Computed values

PtAg2(10-11) slab [P-3m1, trigonal], 11.4-Å-thick slab
functional: hybrid DFT (HSE06)
electronic DOS in a window of about ±0.2 eV centered on the Fermi energy: 0.295 states/eV per atom

Ti2NbIn [Cmcm, orthorhombic]
functional: r2SCAN+SOC
electronic DOS in a window of about ±0.2 eV centered on the Fermi energy: 0.950 states/eV per atom

RuPt3, film with its surfaces parallel to the (110) planes, approximately 10 Å thick, {100} in cubic notation, with gold replacing the outermost platinum
functional: DFT (r2SCAN)
electronic DOS in a window of about ±0.2 eV centered on the Fermi energy: 0.864 states/eV per atom
spin polarization around the Fermi energy: 10.00 %
largest atomic spin magnetic moment: 1.832 Bohr magnetons

La2PtSn2(010) slab [C2/m, monoclinic], 7.0-Å-thick slab
functional: r2SCAN+rVV10
electronic DOS in a window of about ±0.2 eV centered on the Fermi energy: 0.713 states/eV per atom

Sc4IrBi2(100) slab [I4/mcm, tetragonal], 11.0-Å-thick slab
functional: DFT (r2SCAN)
electronic DOS in a window of about ±0.2 eV centered on the Fermi energy: 0.607 states/eV per atom

Ir2Si [Pnma], (100) surface, 13.1 Å film
functional: TM
electronic DOS in a window of about ±0.2 eV centered on the Fermi energy: 0.603 states/eV per atom

MnNiSn(11-20) slab [P63/mmc, hexagonal], 8.6-Å-thick slab
functional: hybrid DFT (HSE06)
electronic DOS in a window of about ±0.2 eV centered on the Fermi energy: 0.259 states/eV per atom
spin polarization around the Fermi energy: 1.40 %
largest atomic spin magnetic moment: 4.405 Bohr magnetons

Ag2CrO2 [P-3m1], (10-10) surface, 10.1 Å film
functional: DFT (PBEsol)
electronic DOS in a window of about ±0.2 eV centered on the Fermi energy: 0.309 states/eV per atom
spin polarization around the Fermi energy: 72.77 %
largest atomic spin magnetic moment: 2.357 Bohr magnetons

TaRuCu2(100) slab [I4/mmm, tetragonal], 9.1-Å-thick slab
functional: N12
electronic DOS in a window of about ±0.2 eV centered on the Fermi energy: 0.588 states/eV per atom

Y4AgAl3(110) slab [P4/mmm, tetragonal], 5.0-Å-thick slab
functional: hybrid DFT (HSE06)
electronic DOS in a window of about ±0.2 eV centered on the Fermi energy: 0.712 states/eV per atom

Y2PtAl [P4/mmm, tetragonal]
functional: LDA (VWN)
electronic DOS in a window of about ±0.2 eV centered on the Fermi energy: 0.417 states/eV per atom
mean carrier speed at the Fermi energy: 4.738 10⁵ m/s

Au2Al(001) slab [I41/amd, tetragonal], 11.4-Å-thick slab
functional: DFT (r2SCAN)
electronic DOS in a window of about ±0.2 eV centered on the Fermi energy: 0.273 states/eV per atom

Ti3MoCo2 [P4/mmm], (101) surface, 8.6 Å film
functional: DFT-LDA
electronic DOS in a window of about ±0.2 eV centered on the Fermi energy: 1.117 states/eV per atom

WPt2(001) slab [Cmcm, orthorhombic], 11.3-Å-thick slab
functional: DFT (r2SCAN)
electronic DOS in a window of about ±0.2 eV centered on the Fermi energy: 0.476 states/eV per atom

W4Ni3(010) slab [Cm, monoclinic], 5.3-Å-thick slab
functional: DFT (r2SCAN)
remark: doubtful: the cells may differ in a second way, such as a distortion that only some of them made, so their differences needn't come from the stated change
electronic DOS in a window of about ±0.2 eV centered on the Fermi energy: 0.945 states/eV per atom

ZrPdAg(110) slab [I4mm, tetragonal], 7.4-Å-thick slab
functional: hybrid DFT (HSE06)
electronic DOS in a window of about ±0.2 eV centered on the Fermi energy: 0.545 states/eV per atom

PtAuCuIn [I-4m2], (100) surface, 8.0 Å film
functional: hybrid DFT (HSE06)
electronic DOS in a window of about ±0.2 eV centered on the Fermi energy: 0.291 states/eV per atom

CaAg4P2(001) slab [P42/mnm, tetragonal], 10.2-Å-thick slab
functional: DFT (r2SCAN)
electronic DOS in a window of about ±0.2 eV centered on the Fermi energy: 0.182 states/eV per atom

ScPt4Al3 [R-3m], (11-20) surface, 10.7 Å film
functional: DFT (r2SCAN)
electronic DOS in a window of about ±0.2 eV centered on the Fermi energy: 0.365 states/eV per atom

Mg6Pt2Ag(10-11) slab [P-3m1, trigonal], 14.4-Å-thick slab
functional: DFT (r2SCAN)
electronic DOS in a window of about ±0.2 eV centered on the Fermi energy: 0.400 states/eV per atom

Ag3Te [P63/mmc, hexagonal]
functional: r2SCAN+SOC
electronic DOS in a window of about ±0.2 eV centered on the Fermi energy: 0.151 states/eV per atom

CaPd2Sb(100) slab [Pnma, orthorhombic], 11.3-Å-thick slab
functional: DFT-LDA
electronic DOS in a window of about ±0.2 eV centered on the Fermi energy: 0.566 states/eV per atom

ZrCoPt2 [I4/mmm], (100) surface, 7.8 Å film
functional: DFT (PBEsol)
electronic DOS in a window of about ±0.2 eV centered on the Fermi energy: 0.920 states/eV per atom
spin polarization around the Fermi energy: -38.47 %
largest atomic spin magnetic moment: 1.789 Bohr magnetons

ordered Sr0.5Ca0.5Ag, film with its surfaces parallel to the (110) planes, thickness ≈ 11 Å, Ba substituted for the outermost Ca
functional: DFT-LDA
electronic DOS in a window of about ±0.2 eV centered on the Fermi energy: 0.761 states/eV per atom

MoSi2-type Ti2Pd(101) slab, 11.8-Å-thick slab
functional: DFT (PBEsol)
electronic DOS in a window of about ±0.2 eV centered on the Fermi energy: 0.994 states/eV per atom

CuAl2Se4 [I-42m, tetragonal]
functional: DFT (r2SCAN)
electronic DOS in a window of about ±0.2 eV centered on the Fermi energy: 0.580 states/eV per atom

Zr5MoRh4(101) slab [P4/mmm, tetragonal], 12.9-Å-thick slab
functional: DFT (PBEsol)
electronic DOS in a window of about ±0.2 eV centered on the Fermi energy: 0.969 states/eV per atom

Au8AgIn2 [Immm], (001) surface, 5.9 Å film
functional: DFT (r2SCAN)
remark: doubtful
electronic DOS in a window of about ±0.2 eV centered on the Fermi energy: 0.248 states/eV per atom

ZrNiGe(10-10) slab [P63mc, hexagonal], 7.1-Å-thick slab
functional: DFT (PBEsol)
electronic DOS in a window of about ±0.2 eV centered on the Fermi energy: 0.782 states/eV per atom

MoPt2Cu(110) slab [P4/mmm, tetragonal], 3.9-Å-thick slab
functional: HISS
remark: doubtful
electronic DOS in a window of about ±0.2 eV centered on the Fermi energy: 0.611 states/eV per atom

Y3MnAl3Si2(10-10) slab [P-62m, hexagonal], 5.9-Å-thick slab
functional: hybrid DFT (HSE06)
remark: not the ground state
electronic DOS in a window of about ±0.2 eV centered on the Fermi energy: 0.267 states/eV per atom
spin polarization around the Fermi energy: -45.84 %
largest atomic spin magnetic moment: 3.940 Bohr magnetons

TiNbO4, film with its surfaces parallel to the (110) planes, ~7 Å thick ({100} of the parent tetragonal lattice), outermost O replaced by Se
functional: DFT-LDA
electronic DOS in a window of about ±0.2 eV centered on the Fermi energy: 0.472 states/eV per atom